Computed values

the aqueous cleavage of the Si-Si bond of Si(SiH3)(OH)2-SiH3 (a cluster model of silicon) by water, no further explicit waters, etchant at 1 mol/L, direct path with no adduct
functional: r2SCAN-D4/SMD//B3LYP-D4
remark: this method missed its lab check; the change with temperature is unreliable
log10 of the Eyring rate per bond in s⁻¹ (80 °C, in pure water): -7.9
log10 of the Eyring rate per bond in s⁻¹ (160 °C, in pure water): -4.9

water-induced Al–P bond scission in aqueous Al(OH)2(H2O)-PH2 (a molecular model of AlP), neat H₂O, hydrolytic route, 3 added explicit H₂O
functional: LC-ωPBE-D3(BJ)/SMD//B3LYP-D4
remark: this method missed its lab check; the change with temperature is unreliable; the metal has fewer neighbors than in many solids, so may react far more easily than its film; the metal may hold too few waters; ωB97M-V's barriers on metals are below measured ones
log10 of the Eyring rate per bond in s⁻¹ (80 °C, in pure water): 4.3
log10 of the Eyring rate per bond in s⁻¹ (160 °C, in pure water): 5.1